{"formula": "α-cristobalite SiO2(101) with 4.9 single silanols per nm²", "case": "etch step (*O)3Ti(OH) + HCl(g) → (*O)3TiCl + H2O(g) (HCl replacing OH; Ti in place of the reacting Si atom), 1.63 nm² cell", "xc": "r2SCAN+rVV10", "change in outward dipole moment per cell after the reaction step and removal of any gaseous product, relative to the surface before the step [e Å]": -0.09}
{"formula": "AlN(0001), with three F for every four top Al atoms", "case": "etch step *AlF2 + HF(g) → *AlF2-F + H (on 1 N) (HF splitting its H-F bond), simulation box with 1.00 nm² in-plane area", "xc": "r2SCAN+rVV10", "remark": "the polar slab has an unscreened field", "dipole change Δμ per cell along the outward surface normal (TS minus starting surface) [e Å]": -0.18}
{"formula": "H/Ge(111) at a coverage of one H on every top-layer Ge atom", "case": "etch step (*Ge)3GeH + H2O(g) + H2O(g) → (*Ge)2GeH(OH) + *GeH + H2O(g) (H2O breaking the Ge-Ge back bond, with a second H2O as the proton's relay), simulation box with 1.25 nm² in-plane area", "xc": "r2SCAN+rVV10", "dipole change Δμ per cell along the outward surface normal (TS minus starting surface) [e Å]": 0.27, "change in outward dipole moment per cell after the reaction step and removal of any gaseous product, relative to the surface before the step [e Å]": 0.11}
{"formula": "(2×1) Si(100) with one hydrogen atom chemisorbed on each atom of the surface dimers", "case": "etch step (*Si)2(*SiH)SnF + HF(g) → (*Si)(*SiH)SnF2 + *SiH (HF breaking the Sn-Si back bond; Sn in place of the reacting Si atom), simulation box with 1.18 nm² in-plane area", "xc": "r2SCAN+rVV10", "dipole change Δμ per cell along the outward surface normal (TS minus starting surface) [e Å]": -0.11, "charge q on the reacting Si at the TS geometry by Hirshfeld partitioning [e]": -0.03, "charge q on the reacting Sn at the TS geometry by Hirshfeld partitioning [e]": 0.40, "charge q on the reacting F at the TS geometry by Hirshfeld partitioning [e]": -0.18, "charge q on the reacting H at the TS geometry by Hirshfeld partitioning [e]": 0.03, "dipole change Δμ per cell along the outward surface normal (adsorbed-product state minus starting surface) [e Å]": -0.22}
{"formula": "NH2/NH-terminated β-Si3N4(0001) (6.0 NH2/nm², 6.0 NH/nm²)", "case": "etch step (*N)2(*NH)Ge(NH2) + HCl(g) → (*N)2(*NH)GeCl + NH3(g) (HCl replacing NH2; Ge in place of the reacting Si atom), simulation box with 1.50 nm² in-plane area", "xc": "r2SCAN+rVV10", "remark": "the saddle covers only a later part of the step", "dipole change Δμ per cell along the outward surface normal (TS minus starting surface) [e Å]": -0.35}
{"formula": "non-crystalline InGaZnO4 with an adsorbate-free surface", "case": "reaction H2 → H* + H* (dissociative adsorption), simulation box cross-sectional area: 1.16 nm2", "xc": "r2SCAN+rVV10", "remark": "a product with both H on O may be much lower; one patch of a glass that a learned potential made", "change in the cell's outward dipole (with the products adsorbed, from the surface before the step) [e Å]": 0.30}
{"formula": "F-terminated Si0.5Ge0.5(100)-(2×1) with one F per dimer atom", "case": "etch step (*Ge)(*GeF)(*Si)SiF + HF(g) → (*GeF)(*Si)SiF2 + *GeH (HF breaking the Si-Ge back bond), initial d(Si–F) = 1.59 Å, d(Si–Si) = 2.35 Å, d(Si–Ge) = 2.39 and 2.47 Å at the reacting Si, 2.39 Å bond cleaved, 1.22 nm² supercell", "xc": "r2SCAN+rVV10", "remark": "one random arrangement of the alloy", "dipole change Δμ per cell along the outward surface normal (TS minus starting surface) [e Å]": 0.09, "charge q on the reacting Ge at the TS geometry by Hirshfeld partitioning [e]": -0.06, "charge q on the reacting Si at the TS geometry by Hirshfeld partitioning [e]": 0.27, "charge q on the reacting F at the TS geometry by Hirshfeld partitioning [e]": -0.04, "charge q on the reacting H at the TS geometry by Hirshfeld partitioning [e]": 0.11, "dipole change Δμ per cell along the outward surface normal (adsorbed-product state minus starting surface) [e Å]": 0.00}